Calculated properties

Compound; Case; Theory; Remark; Energy of dissociation at 0 K [eV]
gas-phase dissociation Cu(NMe2)⁺ → Cu + NMe2⁺; -; ωB97M-V//ωB97X-D3(BJ); "not checked against measurements; unsure, as CCSD(T) disagrees; a structure keeps a stray imaginary mode; a ground state's spin is unsure; the ion is taken intact, though it has a lower isomer"; 4.00
the gas-phase dissociation HfH(NMe2)3⁺ → Hf(NMe2)3 + H⁺; -; ωB97M-V//ωB97X-D3(BJ); not checked against measurements; 9.68
the gas-phase dissociation CuH(dmap)⁺ (rearranged) → Cu(dmap)⁺ + H; dmap: 1-dimethylamino-2-propoxo; ωB97M-V//ωB97X-D3(BJ); not checked against measurements; 4.18
gas-phase fragmentation of the ReO2⁻ anion to ReO⁻ and atomic oxygen; -; ωB97M-V//ωB97X-D3(BJ); not checked against measurements; 7.54
gas-phase fragmentation of the MnCl(CO)⁻ anion to MnCl⁻ and neutral CO; -; ωB97M-V//ωB97X-D3(BJ); "not checked against measurements; spin-contaminated; the ion may have a lower form"; 0.15
the gas-phase dissociation Ta(NtBu)F3⁻ → TaF3 + NtBu⁻; -; ωB97M-V//ωB97X-D3(BJ); not checked against measurements; 6.12
gas-phase dissociation GeMe(NMe2)⁻ → Ge(NMe2) + CH3⁻; -; ωB97M-V//ωB97X-D3(BJ); not checked against measurements; 2.71
gas-phase dissociation InCl2(Me-amd)⁻ → InCl(Me-amd)⁻ + Cl; Me-amd: N,N'-dimethylacetamidinato; ωB97M-V//ωB97X-D3(BJ); not checked against measurements; 2.91
gas-phase dissociation n-C3F7⁻ → C3F6 + F⁻; parent molecule: heptafluoropropyl radical; ωB97M-V//ωB97X-D3(BJ); not checked against measurements; 1.21
gas-phase dissociation Sb(NMe2)3⁺ → Sb(NMe2)2 + NMe2⁺; -; ωB97M-V//ωB97X-D3(BJ); "not checked against measurements; a ground state's spin is unsure; the ion is taken intact, though it has a lower isomer"; 4.04
fragmentation of gaseous NHCl2⁺ to NCl2⁺ and a neutral H atom; -; ωB97M-V//ωB97X-D3(BJ); not checked against measurements; 3.90
gas-phase dissociation CH2FCH=CH2⁻ (in loosely held pieces) → C2H3⁻ + CH2F; parent molecule: 3-fluoropropene; ωB97M-V//ωB97X-D3(BJ); "not checked against measurements; the ion is at best metastable"; 3.41
the gas-phase dissociation SiMe2F⁺ → SiMe2⁺ + F; -; ωB97M-V//ωB97X-D3(BJ); not checked against measurements; 6.52
gas-phase dissociation Cu(OH)(Me-amd)⁺ → Cu(OH) + Me-amd⁺ (rearranged); Me-amd: N,N'-dimethylacetamidinato; ωB97M-V//ωB97X-D3(BJ); "not checked against measurements; a ground state's spin is unsure"; 3.34
gas-phase dissociation Cu(dmap)2⁻ (rearranged) → Cu(dmap) + dmap⁻; dmap: 1-dimethylamino-2-propoxo; ωB97M-V//ωB97X-D3(BJ); not checked against measurements; 2.84
the gas-phase dissociation InMe2(NC4H8)⁺ → InMe2⁺ + NC4H8; ligand: pyrrolidino; ωB97M-V//ωB97X-D3(BJ); not checked against measurements; 1.75